Simulation summary

| crystal | symmetry | system | theory | remark | net spin moment [Bohr magnetons per atom] |
|---|---|---|---|---|---|
| Co8 Ir1 | #139 | - | HSE | doubtful: the cell isn't fully relaxed | 1.88 |
| B4 Pu1 Ru1 | #65 | - | r²SCAN | not the ground state | 0.79 |
| Cl3 Pu1 | #194 | - | HSE | - | 1.25 |
| MnTe | F-43m | +1.5% biaxial strain in the (111) plane, other dimensions held | GGA-PBEsol | - | 2.46 |
| Mg1 O5 V2 | #63 | uniaxially strained by +2.4% along [001] | r²SCAN | - | 0.25 |
| Al3 Co1 Rh2 | #123 | - | LDA | - | 0.00 |
| Cr1 O8 Rb1 Se2 | #147 | cell parameters taken from RbCrS$_{2}$O$_{8}$ | LDA+U | - | 0.25 |
| Mn1 N3 Sr3 | #176 | (0001) biaxial strain, ε = -0.5% | HSE | - | 0.29 |
| Cu1 Fe1 Ga2 Ir2 Ti2 | #115 | (001) biaxial strain, ε = -1.5% | vdW-DF-cx | - | 0.04 |
| Cs2 F2 I4 V1 | #139 | - | r²SCAN | - | 0.11 |
| Co3 Nb2 Ru7 | #6 | - | HSE | doubtful: the cells may be in different spin or electronic states, so their differences needn't come from the stated change | 0.43 |
| Al2 Co2 Ni1 Ru1 | #156 | - | GGA-PBEsol | - | 0.30 |